formula & system & method & remark & result \\
\hline
a free-standing (011) film of 8 cation layers cut from monoclinic (P21/c) HfO2 & at +1.5% biaxial strain, bare & HSE06 on r2SCAN+rVV10 geometries & this method missed its lab check; the k-mesh can miss a band edge & ionisation energy (from the bulk band edge, mean of both faces) 6.91 eV \\
freestanding ZrO$_2$ membrane with (001) faces and 6 cation layers, derived from the tetragonal P42/nmc polymorph & indexed on a 3.6 × 3.6 × 5.2 Å cell, at +1.5% biaxial strain, bare & r2SCAN+rVV10 & not checked against measurements; it may have no barrier to the lower form; only metastable; the k-mesh can miss a band edge & ionisation energy (mean of both faces) 7.46 eV; electron affinity (mean of both faces) 3.45 eV; calculated band gap (counting any surface states) 4.0 eV \\
a free-standing (101) film of 5 cation layers cut from tetragonal (P42/nmc) Hf0.5Zr0.5O2 & indexed on a 3.6 × 3.6 × 5.2 Å cell, Hf and Zr in alternate planes, with 1 H2O taken up on each face per 45 Å² cell & one-shot HSE06 on r2SCAN+rVV10 orbitals and geometries & this method missed its lab check; sensitive to the arrangement of H; the k-mesh can miss a band edge & ionisation energy (from the bulk band edge, face with the higher vacuum level) 7.95 eV; ionisation energy (from the bulk band edge, face with the lower vacuum level) 7.91 eV \\